DFT results

[rev-vdW-DF2//r²SCAN+rVV10] adsorbate-free Si0.5Ge0.5(100)-p(2×2) (buckled dimers), etch step (*Ge)(*Si)(*SiI)GeI → (*Ge)(*Si)GeI2 + *Si (I moving from its neighbour; once the site has reacted with 1 I2), lateral cell size: 1.22 nm² (remark: r2SCAN+rVV10 missed its lab check on barriers; a higher saddle may lie on the way; one random arrangement of the alloy; other bonds change too; the saddle covers only a later part of the step): activation energy barrier = 0.34 eV
[RPBE//r²SCAN+rVV10] monoclinic ZrO2(-111), hydroxylated with 2.3 nm⁻² terminal OH, 2.3 nm⁻² bridging OH and 2.3 nm⁻² H2O, reaction O-H* + Zr(NMe2)4 → O-Zr(NMe2)3* + HNMe2 (first ligand exchange), 1.33 nm² simulation cell (remark: r2SCAN+rVV10 missed its lab check on barriers; a barrierless path may exist; a lower path may exist; other bonds change too): surface reaction barrier from the adsorbed reactant, E_act = 0.05 eV, energy of the transition state above the separated reactants = 1.33 eV, barrier for the back reaction of the adsorbed products = 0.07 eV
[HSE06-D3(BJ)//r²SCAN+rVV10] hydroxylated (001) surface of anatase TiO2, bearing 4.7 terminal OH groups per square nanometre, reaction O-H* + SiH(NMe2)3 → O-SiH(NMe2)2* + HNMe2 (first ligand exchange), 1.28 nm² simulation cell (remark: r2SCAN+rVV10 missed its lab check on barriers; a barrierless path may exist; a higher saddle may lie on the way; a lower path may exist; the saddle covers only a later part of the step): energy barrier measured from the start of the path = 0.41 eV, energy of the transition state above the separated reactants = -0.78 eV
[RPBE//r²SCAN+rVV10] H-Ge(100) surface (2×1, 1 H on each dimer atom), etch step (*Ge)2GeF2 + HF(g) + HF(g) → (*Ge)GeF3 + *GeH + HF(g) (HF breaking the Ge-Ge back bond, with a second HF as the proton's relay; once the site has reacted with 1 HF), lateral cell size: 1.28 nm² (remark: r2SCAN+rVV10 missed its lab check on barriers; a lower path may exist): E(TS) − E(adsorbed reactants) = 2.19 eV, ΔETS vs. isolated reactants = 1.88 eV, transition-state energy relative to the adsorbed products = 1.69 eV
[ωB97M-V//r²SCAN+rVV10] otherwise adsorbate-free GaN(10-10) surface, reaction H2(g) + Cl* → H* + HCl(g) (exchange with a surface group; the molecule's H atom bonds to the surface group's Cl atom, and the rest of the molecule stays on the surface) at a surface Ga atom, neighbouring N atom carrying H, lateral cell area 1.32 nm² (remark: not checked against measurements; the products lie above the transition state; the saddle covers only part of the step): surface reaction barrier from the adsorbed reactant, E_act = 0.64 eV, energy of the transition state above the separated reactants = 0.43 eV, energetic span δE, max(Ej − Ei) with state j after state i, desorption included = 1.40 eV
[RPBE//r²SCAN+rVV10] bare Pt(111) surface, reaction TiCl3* → TiCl2* + Cl* (further dissociation; following TiCl4 → TiCl3* + Cl*; the grafted Ti is bonded to three Pt of the surface), 1.07 nm² simulation cell (remark: not checked against measurements; a higher saddle may lie on the way; its electronic state is in doubt; the saddle covers only part of the step; the saddle may be that of another motion): activation energy barrier (Ea) = 0.64 eV, ΔE‡_rev = 0.11 eV
[RPBE//r²SCAN+rVV10] otherwise H-covered AlN(0001), reaction N2H4(g) + C2H5* → N2H3* + C2H6(g) (exchange with a surface group; the molecule's H atom bonds to the surface group's C atom, and the rest of the molecule stays on the surface) at a surface Al atom, H on three top atoms in four, a neighbouring Al bears H, 1.00 nm² cell (remark: not checked against measurements; the surface rearranged as it relaxed): E(TS) − E(adsorbed reactants) = 1.60 eV, ΔETS (vs. separated reactants) = -0.01 eV, transition-state energy relative to the adsorbed products = 2.24 eV
[RPBE//r²SCAN+rVV10] InF3(01-12), ligand transfer F* + HI → I* + HF, which hands I to a top In atom (originally bonded to 6 F), 1.17 nm² cell (remark: r2SCAN+rVV10 missed its lab check on barriers): forward activation barrier starting from the adsorbed reactant = 0.14 eV, ΔETS (relative to the separated reactants) = 0.28 eV, ETS − E_products(ads) = 0.92 eV
[rev-vdW-DF2//r²SCAN+rVV10] bare Ti(0001) surface, reaction NH3 → NH2* + H* (dissociative adsorption), 1.19 nm² simulation cell (remark: r2SCAN+rVV10 missed its lab check on barriers; its electronic state is in doubt; r2SCAN+rVV10's magnetism here may be an artefact): surface reaction barrier from the adsorbed reactant, E_act = 0.44 eV, energy of the transition state above the separated reactants = -0.71 eV, ΔE‡_rev = 1.79 eV
[rev-vdW-DF2//r²SCAN+rVV10] amorphous Si2N2O with 1.7 NH2, 3.4 OH and 3.4 NH per nm², reaction NH2* + N2H4 → NHNH2* + NH3 (surface group's replacement), computational cell spanning 1.18 nm^2 (remark: not checked against measurements; its edge-sharing tetrahedra may be unusually reactive; one patch of a glass that a learned potential made): E(TS) − E(adsorbed reactants) = 1.39 eV, ΔETS (vs. separated reactants) = 0.46 eV, transition-state energy relative to the adsorbed products = 1.08 eV
[r²SCAN+rVV10] amorphous Ta3N5, reaction Ta-N + H2 → Ta-H + H-N of one molecule with one Ta-N bond, at the bond with the lowest transition state found (remark: barely checked against measurements; a learned potential made the glass; probably about 0.2 eV too low, to judge by coupled cluster on molecules; the search is unsure in glasses with a metal; the attacked bond doesn't fully break): activation energy relative to the molecule's lowest-energy state next to the bond = 0.24 eV
[RPBE//r²SCAN+rVV10] clean AlAs(001) c(4×4)β, reaction Si2H6(g) → SiH3* + SiH3* (dissociative adsorption) at the two atoms of one dimer (bare As and bare As), dimer at the middle position of its block, surface cell of 1.28 nm² (remark: r2SCAN+rVV10 missed its lab check on barriers): E(TS) − E(adsorbed reactants) = 1.70 eV, ΔETS (vs. separated reactants) = 2.04 eV, maximum cumulative rise in energy from any state to a later one on the reaction profile, net of any dips = 2.04 eV
[RPBE//r²SCAN+rVV10] β-Si3N4(0001) functionalized with 6.0 NH2 and 6.0 NH per square nanometer, reaction N-Ta(NMe2)4* + NH3 + NH3 → N-Ta(NH2)(NMe2)3* + HNMe2 + NH3 (co-reactant's ligand exchange; following N-H* + Ta(NMe2)5 → N-Ta(NMe2)4* + HNMe2; the grafted Ta is bonded to one NH of the surface), computational cell spanning 1.50 nm^2 (remark: r2SCAN+rVV10 missed its lab check on barriers): E(TS) − E(adsorbed reactants) = 1.56 eV, ΔETS (vs. separated reactants) = 1.62 eV, reverse Ea, largest rise from a local minimum to a saddle along the reverse path = 1.99 eV, overall barrier height including desorption, max(Ej − Ei) over all states i and later states j = 1.62 eV
[rev-vdW-DF2//r²SCAN+rVV10] bare MgO(100), etch step PF3(g) → F (on 2 Mg) + PF2 (on 2 Mg and 1 O), with the surface's Mg-O parted (PF3 breaking its P-F bond), 1.41 nm² cell (remark: not checked against measurements; the path starts from an adduct; the saddle covers only a later part of the step; the saddle may be that of another motion): activation energy Ea referenced to the path's starting point = 1.02 eV, ΔETS vs. isolated reactants = -0.18 eV
[r²SCAN on r²SCAN+rVV10 geometries] a-SiBCN (8 at.% H, Si28B24N54C8H10 supercell), reaction B-C + CH3OH → B-OCH3 + H-C of one molecule with one B-C bond, mean of representative bonds, n = 3 (remark: barely checked against measurements; the glass is a bond-switching model; this glass's gap and easiest reactions may be those of defects; probably about 0.2 eV too low, to judge by coupled cluster on molecules; many such bonds gave no path; at some sites it includes the molecule's move from another atom, where it may react more easily): activation energy relative to the molecule's lowest-energy state next to the bond = 2.72 eV
[RPBE//r²SCAN+rVV10] Si(100)-(2×1), with one Br on each dimer atom, etch step (*Si)2SiBr2 + HF(g) → (*Si)SiBr2F + *SiH (HF breaking the Si-Si back bond; once the site has reacted with 1 Br2), 1.18 nm² cell (remark: r2SCAN+rVV10 missed its lab check on barriers; includes the strain of a crowded layer; one ligand starts as a bridge to another atom): E(TS) − E(adsorbed reactants) = 2.05 eV, ΔETS vs. isolated reactants = 2.04 eV, backward activation energy Ea,b = 2.17 eV
[rev-vdW-DF2//r²SCAN+rVV10] am-Al2O3 with 7.2 F per nm² of surface, ligand transfer F* + B(CH3)3 → CH3* + BF(CH3)2, which hands CH3 to a top Al atom (originally bonded to 2 O and 2 F), in-plane supercell area: 1.11 nm2 (remark: r2SCAN+rVV10 missed its lab check on barriers; one patch of a glass that a learned potential made; the surface is metastable, as it has a lower form): forward activation barrier starting from the adsorbed reactant = 0.63 eV, ΔETS (relative to the separated reactants) = 0.26 eV, ETS − E_products(ads) = 0.20 eV
[HSE06-D3(BJ)//r²SCAN+rVV10] bare InP(111)A(2×2) slab, reaction SiH4(g) → SiH3* + H* (dissociative adsorption; SiH3 goes to the P atom and H to the In atom) at two bonded surface atoms (bare In and bare P), 1.80 nm² simulation cell (remark: r2SCAN+rVV10 missed its lab check on barriers): surface reaction barrier from the adsorbed reactant, E_act = 0.97 eV, energy of the transition state above the separated reactants = 0.65 eV, ΔE‡_rev = 0.90 eV, maximum uphill energy along the reaction pathway, from any state to any later one = 0.97 eV
[HSE06-D3(BJ)//r²SCAN+rVV10] amorphous SiO2 with 4.1 OH per nm², reaction (O)2Ta(NMe2)3* + H2O → (O)2Ta(NMe2)2(OH)* + HNMe2 (co-reactant's ligand exchange; following O-H* + Ta(NMe2)5 → O-Ta(NMe2)4* + HNMe2 and then O-H* + O-Ta(NMe2)4* → (O)2Ta(NMe2)3* + HNMe2; the grafted Ta is bonded to two O of the surface), 1.45 nm² cell (remark: r2SCAN+rVV10 missed its lab check on barriers; a higher saddle may lie on the way; one patch of a glass that a learned potential made): E(TS) − E(adsorbed reactants) = 0.63 eV, ΔETS (vs. separated reactants) = -0.13 eV, transition-state energy relative to the adsorbed products = 1.14 eV, overall barrier height including desorption, max(Ej − Ei) over all states i and later states j = 0.96 eV
[r²SCAN+rVV10] OH-terminated amorphous HfO2 (6.7 OH/nm²), reaction O-AlMe2* + H2O → O-AlMe(OH)* + CH4 (co-reactant's ligand exchange; following O-H* + AlMe3 → O-AlMe2* + CH4; the grafted Al is bonded to one O and one OH of the surface), 1.19 nm² simulation cell (remark: this method missed its lab check on barriers; a higher saddle may lie on the way; one patch of a glass that a learned potential made; the barrier may be largely the molecule's release from another site): surface reaction barrier from the adsorbed reactant, E_act = 0.91 eV, energy of the transition state above the separated reactants = 0.09 eV, energetic span δE, max(Ej − Ei) with state j after state i, desorption included = 0.91 eV
[rev-vdW-DF2//r²SCAN+rVV10] bare Co(0001) surface, reaction AlCl3 → AlCl2* + Cl* (dissociative adsorption), 0.84 nm² simulation cell (remark: r2SCAN+rVV10 missed its lab check on barriers; a barrierless path may exist; a higher saddle may lie on the way; the saddle covers only a later part of the step; the saddle may be that of another motion): energy barrier measured from the start of the path = 0.02 eV, energy of the transition state above the separated reactants = -1.88 eV
[HSE06-D3(BJ)//r²SCAN+rVV10] hydroxylated (0001) slab of hexagonal La2O3 bearing 10.0 OH per square nanometer of surface, reaction O-H* + Ta(NMe2)5 → O-Ta(NMe2)4* + HNMe2 (first ligand exchange), 1.20 nm² simulation cell (remark: r2SCAN+rVV10 missed its lab check on barriers): surface reaction barrier from the adsorbed reactant, E_act = 0.25 eV, energy of the transition state above the separated reactants = -1.30 eV, barrier for the back reaction of the adsorbed products = 0.96 eV, energetic span δE, max(Ej − Ei) with state j after state i, desorption included = 0.25 eV
[rev-vdW-DF2//r²SCAN+rVV10] bare Cu(111) surface, reaction W(CO)5* → W(CO)4* + CO* (further dissociation; following W(CO)6 → W(CO)5* + CO*; the grafted W is bonded to four Cu of the surface), 0.88 nm² simulation cell (remark: not checked against measurements): activation energy barrier (Ea) = 0.78 eV, ΔE‡_rev = 0.24 eV
[rev-vdW-DF2 on r²SCAN+rVV10 geometries] amorphous As2Se3, reaction As-Se + HCl → As-Cl + H-Se of one molecule with one As-Se bond, at one 2.41 Å bond picked as typical, with the attacked As bonded to 3 Se, and the leaving Se to 2 As at an angle of 93° to the bond (remark: barely checked against measurements; a learned potential made the glass; probably about 0.2 eV too low, to judge by coupled cluster on molecules; the highest of 2 saddles; next to no barrier is left with zero-point energy): activation energy relative to the molecule's lowest-energy state next to the bond = -0.02 eV
[r²SCAN+rVV10] BPSG with an atomic ratio B:P:Si = 3:2:14 (modeled as Si28B6P4O75), reaction Si-O + H2S → Si-SH + H-O of one molecule with one Si-O bond, at the bond with the lowest TS energy found (remark: barely checked against measurements; the glass is a bond-switching model; probably about 0.2 eV too low, to judge by coupled cluster on molecules): activation energy relative to the molecule's lowest-energy state next to the bond = 1.20 eV
[rev-vdW-DF2//r²SCAN+rVV10] ZnO(0001) (wurtzite), hydroxylated with 5.6 bridging OH/nm², etch step *Zn + *OH + HF(g) + HF(g) → *Zn-F + HF(g) + H2O(g) (HF turning OH into H2O, with a second HF as the proton's relay), lateral cell size: 1.08 nm² (remark: not checked against measurements; a higher saddle may lie on the way; the polar slab has an unscreened field; the saddle covers only a later part of the step): activation energy Ea referenced to the path's starting point = 0.17 eV, ΔETS vs. isolated reactants = -2.26 eV, maximum energy increase from any state to any later state along the reaction path, counting desorption = 2.06 eV
[rev-vdW-DF2//r²SCAN+rVV10] otherwise adsorbate-free GaAs(110) surface, reaction PHC(CH3)3* → PH* + H* + CH2C(CH3)2(g) (β-hydride elimination; the group's β H atom goes to a surface As atom that is three or more bonds from its site) at two bonded surface atoms (Ga-PHC(CH3)3 and As-H), 1.35 nm² simulation cell (remark: not checked against measurements; a higher saddle may lie on the way): Ea,fwd, largest local-minimum-to-saddle rise = 2.17 eV, Ea,rev (from an intermediate) = 1.19 eV
[r²SCAN+rVV10] amorphous La2Si2O7, reaction Si-O + HBr → Si-Br + H-O of one molecule with one Si-O bond, at one 1.66 Å bond picked for a low transition state, with the attacked Si bonded to 4 O, and the leaving O to 2 Si at an angle of 123° to the bond (remark: barely checked against measurements; a learned potential made the glass; other bonds change too; probably about 0.2 eV too low, to judge by coupled cluster on molecules; the search is unsure in glasses with a metal; the highest of 2 saddles; the molecule is no longer intact at the start): activation energy relative to the molecule's lowest-energy state next to the bond = 0.45 eV
[r²SCAN+rVV10] OH-terminated amorphous Ta2O5 (4.7 OH/nm²), reaction O-Ti(NMe2)3* + H2O → O-Ti(NMe2)2(OH)* + HNMe2 (co-reactant's ligand exchange; following O-H* + Ti(NMe2)4 → O-Ti(NMe2)3* + HNMe2; the grafted Ti is bonded to two O and one OH of the surface), 1.27 nm² simulation cell (remark: this method missed its lab check on barriers; a barrierless path may exist; a higher saddle may lie on the way; a lower path may exist; one patch of a glass that a learned potential made; other bonds change too): surface reaction barrier from the adsorbed reactant, E_act = 0.56 eV, energy of the transition state above the separated reactants = -0.32 eV, barrier for the back reaction of the adsorbed products = 0.75 eV
[r²SCAN+rVV10] amorphous InGaZnO4, reaction Zn-O + CH3OH → Zn-OCH3 + H-O of one molecule with one Zn-O bond, at one 1.97 Å bond picked for a low transition state, with the attacked Zn bonded to 4 O, and the leaving O to 2 Zn and 2 In at angles of 84°, 113° and 166° to the bond (remark: barely checked against measurements; a learned potential made the glass; other bonds change too; probably about 0.2 eV too low, to judge by coupled cluster on molecules; the search is unsure in glasses with a metal; the highest of 2 saddles; includes the molecule's move from another atom, where it may react more easily; a higher saddle may lie on the way): activation energy relative to the molecule's lowest-energy state next to the bond = 0.01 eV
[r²SCAN+rVV10] (111) surface of β-PbF2, ligand transfer F* + SiCl2(CH3)2 → Cl* + SiFCl(CH3)2, which hands Cl to a top Pb atom (originally bonded to 7 F), in-plane supercell area: 1.35 nm2 (remark: this method missed its lab check on barriers; a barrierless path may exist; a lower path may exist): energy barrier from the start of the reaction path = 0.21 eV, ΔETS (relative to the separated reactants) = -0.27 eV
[HSE06-D3(BJ)//r²SCAN+rVV10] hydroxylated (010) surface of β-Ga2O3 with terminal and bridging OH densities of 5.8 and 5.8 nm⁻², respectively, reaction O-H* + GaI3 → O-GaI2* + HI (first ligand exchange), 1.37 nm² simulation cell (remark: r2SCAN+rVV10 missed its lab check on barriers; a lower path may exist): surface reaction barrier from the adsorbed reactant, E_act = 1.65 eV, energy of the transition state above the separated reactants = -0.31 eV, barrier for the back reaction of the adsorbed products = 0.93 eV, energetic span δE, max(Ej − Ei) with state j after state i, desorption included = 1.65 eV